At the HSE06 level, H interstitial near the SiO₂–Si(110) interface (5.2 Å into the amorphous SiO2 from interface 2, bonded to 1 O at charge +1, bonded to 1 Si at charge -1) (remark: one site in one model; one charge is only metastable; a lower state of another sort isn't counted; its depth differs with its charge; this method missed its lab check) shows an Et − Ev (+1/0), Si of 1.96 eV, a separation of the Si conduction-band bottom from the +1/0 charge-state transition level, E_CBM − ε of -0.83 eV, a trap energy ET − EV for the +1/0 transition, with respect to the a-SiO₂ valence band of 5.55 eV and an EC − Et (+1/0, a-SiO₂) of 1.92 eV. At the HISS level, an O vacancy near the interface of HfO₂ on SiO₂ on Si(001) (1.3 Å into the amorphous SiO2 from interface 4, the lower (001) face of Si against SiO2, at a site bonded to 2 Si) (remark: one site in one model; a metastable level in HSE06; the same calculation in HSE06 missed its lab check) shows an Et − Ev (+2/+1), Si of 0.27 eV.